Calculations on Cs4TeSe5 (space group Cm, no. 8) with PBEsol yield an electron band mass of 0.52 mₑ.

Calculations on the scandium copper tin sulfide ScCuSnS3 (space group Cmc2_1, no. 36) with WC yield an electron band mass of 0.73 mₑ.

With MS-PBEl, we obtain for Ba4H4Se4I3Br (space group Cm, no. 8) (remark: doubtful) an electron band mass of 0.77 mₑ.

Calculations on InSiS3 (space group P-31m, no. 162) with MS1 yield an electron band mass of 0.26 mₑ.

Calculations on Sb4AsPTeS3 (space group Cm) with r²SCAN+D3(BJ) yield an electron band mass of 0.15 mₑ.

With SCAN, we obtain for Ga4Te2SeS (space group Pm, no. 6) an electron band mass of 0.22 mₑ.

Calculations on the rubidium zinc phosphide RbZnP (space group P6_3/mmc, no. 194) with r2SCAN (remark: doubtful) yield an electron band mass of 0.18 mₑ.

With HSE06, we obtain for Ba2Sr2P2O (space group I4/mmm, no. 139) an electron band mass of 0.28 mₑ.

With PBEsol, we obtain for Rb4Au2O (space group C2/m) an electron band mass of 0.61 mₑ.

With TASK, we obtain for an atomically thin sheet of gallium aluminum sulfide GaAlS3 (space group Cmc2_1, no. 36) (2 monolayers) (remark: doubtful) an electron band mass of 0.32 mₑ.

Calculations on Mg3HgTeSe3 (space group R3m, no. 160) with PBEsol yield an electron band mass of 0.13 mₑ.

With vdW-DF3-opt2, we obtain for SrCaNH (space group Imma) an electron band mass of 0.64 mₑ.

With rVV10, we obtain for SnTeS4 (space group C2/m, no. 12) (remark: doubtful) an electron band mass of 0.47 mₑ.

Calculations on the zirconium titanium tin oxide Zr2TiSnO8 (space group C222, no. 21) with PBEsol yield an electron band mass of 3.14 mₑ.

Calculations on a sheet of ScBi2SbSe6 (space group Cm) (1 layer) with rVV10 yield an electron band mass of 0.22 mₑ.

With GAM, we obtain for HfTiSnSe3S3 (space group Cm, no. 8) (remark: doubtful) an electron band mass of 0.81 mₑ.